| formula | symmetry | case | functional | result | observed |
|---|---|---|---|---|---|
| ScPdP | F-43m | - | WC | elastic modulus C<sub>44</sub> 61.97 GPa; Poisson's ratio from the Hill-averaged bulk and shear moduli 0.353; speed of sound (longitudinal, polycrystalline) 5.678 km s⁻¹; v<sub>t</sub> (polycrystal) 2.704 km s⁻¹; Debye temperature derived from elastic moduli 349.2 K | - |
| Ag<sub>2</sub>Cu<sub>3</sub>Al<sub>2</sub> | C2/m | - | PBEsol | volume 13.7 Å³ per atom | - |
| Li<sub>3</sub>BN<sub>2</sub> (lithium boronitride) | P4<sub>2</sub>/mnm | - | HSE06 | frequency of the lowest Γ-point optical mode (negative values denote imaginary frequencies) 127.1 cm-1 | - |
| Zn3SSeTe | Cm, no. 8 | shear strain of +1.12% between the [001] and [010] directions | HSE06 | calculated direct gap E<sub>g</sub>,dir 2.128 eV | - |
| AuLaO<sub>2</sub> | R-3m | - | DSH | calculated band gap E<sub>g</sub> 4.70 eV | - |
| YSc<sub>3</sub>S<sub>4</sub> | Pm-3m | - | PBEsol | formation energy from the elements -2.00 eV per atom | - |
| ordered In<sub>0.75</sub>Ga<sub>0.25</sub>P<sub>0.75</sub>As<sub>0.25</sub> | Cm | - | PBEsol | formation energy from the elements -0.23 eV per atom | - |
| ordered BaGa<sub>2</sub>Se<sub>0.5</sub>S<sub>1.5</sub>Te<sub>2</sub> | Pm | - | r2SCAN | volume 32.0 Å³ per atom | - |
| MoTaNb<sub>2</sub>C<sub>2</sub> | P3m1 | - | PBEsol+DMFT | maximum dynamically screened moment of a d shell in the paramagnetic state 0.074 Bohr magnetons; maximum instantaneous local moment of a d shell 1.744 Bohr magnetons; mass enhancement factor 1.068 | - |
| Zn<sub>2</sub>LaSi<sub>2</sub> | P4/mmm | - | r2SCAN | basal-plane ρ<sub>e</sub>-ph at 300 K 17.22 uOhm cm; phonon resistivity ρ<sub>ph</sub> parallel to c at T = 300 K 16.41 uOhm cm; electron-phonon coupling constant λ 0.426; mean free path l<sub>e</sub> of conduction electrons at 300 K 10.85 nm | - |
| Tl2PdClBr3 | Amm2 | - | r2SCAN | volume 33.8 Å³ per atom | - |
| magnesium aluminium oxide spinel | - | ε_[110] = +1.6%, uniaxial | PBEsol | frequency of the lowest Γ-point optical mode (negative values denote imaginary frequencies) 249.7 cm-1; direction-averaged lattice contribution to the thermal conductivity at 300 K 32.05 W/m-K; orientation-averaged phonon thermal conductivity at 300 K for isotopically pure material 32.41 W/m-K | unstrained MgAl2O4 (Fd-3m): thermal conductivity 15 W/(m K) (ceramic) |